splitting of surface-bound Ta(CH3O)4(NH2) into surface-bound Ta(CH3O)3(NH2) and CH3O on the nitrogen-terminated (10-11) face of the epsilon phase of TaN by harmonic transition-state theory on r2SCAN+rVV10//rev-vdW-DF2 (remark: the same calculation in rev-vdW-DF2 missed its lab check on barriers) => log10 of the backward rate constant in s⁻¹ (300 °C, per site at unit coverages) -0.2
A-La2O3, antimony substituting for lanthanum (SbLa), net spin 0 μB at charge +2 and 1 μB at charge +1, in a metastable form at charge +2 by HISS + one-dimensional multiphonon theory with HSE06 coupling (remark: one charge is never the lowest (negative U); the host also self-traps holes; depends on where the coupling is taken; such values missed their lab check badly, and real capture can be far faster) => direct multiphonon capture cross-section at 300 K (hole capture at charge +1) 2.1e-18 cm²
amorphous oxide of Ga and Zn in the atomic ratio 1:1, O atom (neighbours Ga at 1.84 Å (which has 3 O), Ga at 1.90 Å (4 O), Zn at 1.96 Å (4 O); 2.84 Å from the defect) at an O vacancy holding one H (charge +1; as H on metal; the missing O was bonded to 1 Ga and 3 Zn; nearest metals Ga at 1.9 Å, Zn at 2.1 Å, Zn at 2.7 Å, Ga at 2.8 Å and Zn at 3.1 Å) by r²SCAN (remark: not checked against measurements; a learned potential made the glass; without the cell's charged background, about 0.2 eV higher per unit of positive charge; with the core hole its sign may differ) => initial-state O 1s binding-energy shift (relative to its element's mean in the defect-free film) 0.23 eV, initial-state O 1s binding-energy shift (relative to the same atom without the defect) 0.43 eV
bare α-quartz SiO2(0001) reconstructed with surface Si-O-Si bridges, band of the symmetric C-H stretch of CH3 bonded to Si (3 modes per cell) at the reacting site after the step SiMe3(NMe2) → SiMe3* + NMe2*, 1.4 nm² cell by rev-vdW-DF2 (remark: not checked against measurements; the product may have lower forms) => infrared intensity (per cell, field normal to the surface) 10 km/mol